NaLi2LaP2 (P-3m1), (11-20) surface, 8.6 Å film
functional: HSE12
ionization energy: 4.13 eV

MgCa2AsSb (No. 36), (100) surface, film thickness 4.4 Å
functional: DFT-PBEsol
ionization energy: 3.52 eV

ordered PbSe0.8Te0.2 (No. 139), (110) surface, film thickness 12.4 Å
functional: DFT-HSE06
ionization energy: 4.62 eV

germanium diarsenide (No. 55), atomically thin sheet, 1-layer slab
functional: DFT (LDA)
ionization energy: 5.34 eV